When the aqueous oxidation of the Si-Ge bond of SiH(OH)2-GeH3 (a cluster model of SiGe) by HO2⁻ (3 further explicit waters, etchant at 1 mol/L, multistep oxidation) is calculated with ωB97M-V/SMD//B3LYP-D4 (remark: this method missed its lab check), the relative electronic energy of the pre-reactive complex (separated reactants set to zero) is -76.4 kJ mol⁻¹, the TS1 electronic energy relative to the free reactants (Si-O bond forms) is -53.2 kJ mol⁻¹, the electronic energy of the adduct intermediate relative to the separated reactants is -71.3 kJ mol⁻¹, the electronic energy of the second transition state relative to the separated reactants (Ge-O forms, Si-Ge breaks, O-O breaks and H transfer) is -49.1 kJ/mol and the electronic energy of the post-reactive complex measured from the reactants at infinite separation is -542.6 kJ mol⁻¹.
When a C atom (bonded to 3 H and P; one of 3 alike) of gaseous trimethylphosphine (PMe3) (isolated molecule) is calculated with RPBE ΔSCF on r2SCAN+rVV10 geometries, the C 1s XPS binding energy on the vacuum scale with single-line experimental calibration is 290.25 eV and the C 1s BE shift from C with 4 bonded H neighbors in CH4 vapor is -0.59 eV.
We ran HSE06 at r2SCAN's lattice on an O self-interstitial adjacent to the H interstitial in α-aluminium oxide (charge +1, C1 symmetry, local vibrational mode: the 2nd highest of 4, a bend or wag of H across its bond to O) and found that its vibrational wavenumber in the harmonic approximation using a cell with 80 sites and a single k point is 1595 cm^-1.
We ran r2SCAN+rVV10//rev-vdW-DF2 on an adlayer of dmap on Al/Ni-terminated NiAl(110) (0.94 nm² cell, dmap: 1-dimethylamino-2-propoxide) (remark: not checked against measurements; the surface itself rearranges; a forced packing, past saturation) and found that its mean formation energy per adsorbate at 5.3 per nm², referenced to CH4(g), H2O(g), NH3(g) and H2(g) is 4.92 eV.
When Be-doped GaAs (F-43m, 6.25% of Ga sites substituted, 1.4×10²¹ cm⁻³) (periodically repeated neutral dopants, lattice constants fixed at the undoped r2SCAN values, no SOC) is calculated with LAK on r2SCAN geometries (remark: not checked against measurements), the depth of the Fermi level below the VBM (pristine host, same hole density, compensating jellium) is 0.340 eV.
We ran harmonic transition-state theory on RPBE//rev-vdW-DF2 on the reaction CuCl* → Cu* + Cl* on Al-terminated θ-CuAl2(001) precovered with 4.1 CH3 per nm² (1.46 nm² of surface per periodic cell) (remark: the surface itself rearranges; an adsorbed atom has sunk below the surface; no saddle, as the path falls straight to the products) and found that its log10(k_rev/s⁻¹) at 300 °C, per site at unit coverages is 6.6.
When (Zn, O)-codoped zb-GaN (Zn on 2.08% of cation sites, O on 2.08% of anion sites) (zero stress, one Ga47ZnN47O special quasirandom structure (SQS)) is calculated with DFT-LDA (remark: not checked against measurements), the cell length a is 4.458 Å.
We ran DFT (r2SCAN) on the H interstitial adjacent to a vacancy on the Si sublattice in 4H-carborundum (4H polytype, charge -1, C3v symmetry, local vibrational mode: the 2nd highest of 3, a bend or wag of H across its bond to C, 2-fold degenerate) (remark: the ground state's spin is unsure) and found that its fractional contribution of the defect's hydrogen atom to the kinetic energy of the mode is 0.70 and its fractional contribution to the mode kinetic energy from a C neighbour 1.10 Å away from the H of the defect is 0.23.
When interstitial Ru in monoclinic HfO2 in P21/c (net spin 2 μB at charge +2 and 1 μB at charge +1) is calculated with hybrid DFT (HSE06) (remark: the spin is unsure; the host also self-traps holes; such values missed their lab check), the photoluminescence linewidth at 0 K for recombination of a valence-band hole with the defect in charge state +1 is 0.51 eV.
When Zn_Al in RhAl(110) (Al/Rh-terminated, site depth 4.3 Å) is calculated with r2SCAN+rVV10 on rescaled rev-vdW-DF2 geometries (remark: the same calculation in rev-vdW-DF2 missed its lab check on pure metals), the substitution energy of Zn for Al relative to bulk Zn and bulk Al is 1.13 eV.
We ran PBEsol ΔSCF on r2SCAN+rVV10 geometries on a surface O atom (bonded to H and Si, and to Ta of the adsorbate; donating an H bond to O; 0.1 Å below the adsorbate-free surface's top heavy atom) beside the adsorbed product of the step O-H* + TaCl5 → O-TaCl4* + HCl on hydroxylated α-cristobalite SiO2(101) (single silanols, 4.9 OH/nm²) (0.61 nm⁻² coverage) (remark: its lab check passed, but had no case like this; the product may have lower forms) and found that its O 1s core-level binding energy (CLBE, from the surface's pre-adsorption vacuum level, aligned to one measured peak) is 539.21 eV and its O 1s BE shift from the substrate signal is 1.26 eV.
When Si vacancy in W5Si3 in I4/mcm (the 4a Si site) is calculated with r2SCAN + defect scattering theory (remark: not checked against measurements; spin-orbit coupling would change it), the direction-averaged residual resistivity per atomic percent in the dilute limit is 16.1 μΩ cm per at.%, the a-axis residual resistivity per atomic percent in the dilute limit is 14.5 μΩ cm per at.% and the Δρ_0,c per at.% in the dilute limit is 19.2 μΩ cm per at.%.
When atomic Pd(ads) on the Pd-terminated (10-11) plane of Fe2P-type Pd2Si (bulk-truncated surface, most stable termination) is calculated with DFT (r2SCAN) (remark: not checked against measurements; the crystal distorts easily, so it may depend on the cell; the path runs obliquely to this direction), the magnitude of the imaginary phonon frequency at the diffusion saddle point, across [010] is 0.7 THz.
We ran HSE06 ΔSCF on r2SCAN geometries on the O atom (of those within 4 Å) whose 1s level changes most at an O vacancy holding one H (charge +1) in amorphous phase of In-Ga-Zn-O with 3:2:1 cation stoichiometry (remark: not checked against measurements; a learned potential made the glass; without the cell's charged background, about 0.2 eV higher per unit of positive charge; some sites include a lasting rearrangement of the glass) and found that its avg. ΔBE(O 1s) (6 sites, vs. mean O BE of the defect-free film) is 0.78 eV, its E_b(O 1s, lowest of 6 sites) − E_b(O 1s, defect-free film mean) is -0.18 eV and its highest O 1s core-level shift among 6 sites, relative to the mean O 1s binding energy of the defect-free film is 1.63 eV.
When an oxygen divacancy in B4 zinc monoxide (spin magnetic moments of 0 and 1 μB in charge states +2 and +1, respectively) is calculated with hybrid DFT (HSE06) (remark: one charge is never the lowest (negative U); such values missed their lab check), the ΔE_rel at q = +2, initial geometry q = +1 is 1.16 eV, the Huang–Rhys S of the final charge state +2 after a vertical transition at the geometry of charge state +1 is 70, the ħΩ (charge +2, +2/+1 configuration coordinate) is 14 meV, the ħΩ (charge +1, +2/+1 configuration coordinate) is 15 meV and the photoluminescence linewidth at 0 K for recombination of a valence-band hole with the defect in charge state +1 is 0.40 eV.
We ran r2SCAN + T-matrix and Boltzmann transport on W replacing Ga in ZnInGaO4 (IGZO) in R3m (ordered structure, charge state +3, phonon-carrier scattering neglected, defect concentration 1×10²⁰ cm⁻³, directionally averaged) (remark: this method missed its lab check on dopants that give free carriers; the defect's scattering is probably a little low; the real, disordered material conducts heat much less well; probably a little high, from the phonon mesh) and found that its relative reduction in κ_ph (300 K) is 29 % and its added lattice thermal resistivity Δ(1/κ_L) at 300 K is 16 m K/kW.